A sheet of ZrTe2 was studied in r2SCAN meta-GGA, where its density of states within about 0.2 eV of the Fermi level equals 0.285 states/eV per atom. Within r2SCAN+D3(BJ), a two-dimensional (2D) nanosheet of IrO2 (two layers, turned 180°, O over a deeper O) is found to have a density of states within about 0.2 eV of the Fermi level of 0.841 states/eV per atom and a binding energy of the two layers of 0.378 J/m². Within r2SCAN+D3(BJ), a two-dimensional (2D) nanosheet of TaS2 (two layers, parallel, S over a deeper S) is found to have a density of states within about 0.2 eV of the Fermi level of 0.509 states/eV per atom and a binding energy of the two layers of 0.445 J/m². A two-dimensional (2D) nanosheet of MgSiS3 (two layers, parallel, S over S) was studied in DFT-LDA, where its density of states within about 0.2 eV of the Fermi level equals 0.323 states/eV per atom. A two-dimensional (2D) nanosheet of NbS2 (two layers, turned 180°, S over Nb) was studied in PBE+D3(BJ), where its density of states within about 0.2 eV of the Fermi level equals 0.586 states/eV per atom and its binding energy of the two layers equals 0.532 J/m². A two-dimensional (2D) nanosheet of TaSe2 (two layers, turned 180°, Se over Ta) was studied in PBE+D3(BJ), where its density of states within about 0.2 eV of the Fermi level equals 0.803 states/eV per atom and its binding energy of the two layers equals 0.530 J/m². A sheet of VSSe (two layers, turned 180°, Se over V) was studied in DFT-LDA, where its density of states within about 0.2 eV of the Fermi level equals 0.837 states/eV per atom and its largest spin moment on one atom equals 0.000 μB. Within optB86b-vdW, a sheet of HfSTe (two layers, turned 180°, Te over Hf) is found to have a density of states within about 0.2 eV of the Fermi level of 0.221 states/eV per atom.